Simulation summary

Compound, Space group, System, Method, Remark, Shortest distance between two atoms [Å]
CsAuTe2Se, C2/c, -, HSE, -, 2.593
Fe3CoNi6, P21/m, -, r²SCAN, -, 2.432
SrGaSiH, P3m1, "(11-20) surface, 6.2 Å film", r²SCAN, doubtful, 1.621
Al₂Ga₃N₂P₃, No. 8, -, HSE, -, 1.900
intermetallic Ca₂PtAu, No. 11, -, r²SCAN, -, 2.815
RbAg₃Se₂ (rubidium silver selenide), No. 12, -, HSE, -, 2.609
K₂BF₆, No. 8, -, r²SCAN, -, 1.390
Bi₂Si₂O₇, No. 12, -, HSE, -, 1.623
Mn4CuO8, C2/m, -, GGA-PBEsol, -, 1.873
intermetallic AgInSn₃, No. 12, -, r²SCAN, -, 2.956
intermetallic Sr₅Sn₂, No. 15, -, r²SCAN, -, 3.343
CsAu₂F₇ (cesium gold fluoride), No. 15, -, HSE, -, 1.887
ordered BeHg₀.₅Zn₁.₅S₃, No. 5, -, HSE, -, 2.109
YbFeGe (ytterbium iron germanide), No. 12, -, GGA-PBEsol, -, 2.241
TiRhAs (titanium rhodium arsenide), No. 216, "(110) slab, 4.1 Å film", r²SCAN, doubtful, 2.310
LaBiO₄ (lanthanum bismuth oxide), No. 15, -, HSE, -, 2.014